Calculated properties

At the PBE level, Hf2 O6 Pb1 Sr1 [Pmn21, No. 31] shows an energy of formation of -2.92 eV per atom.

At the PBE level, Cl6 Cs1 V1 [C2/c, No. 15] shows an energy of formation of -1.32 eV per atom.